Computed values

DFT (r2SCAN) run on Co6Ni3Ir (P21/m) finished: states at the Fermi level = 0.62 per eV per atom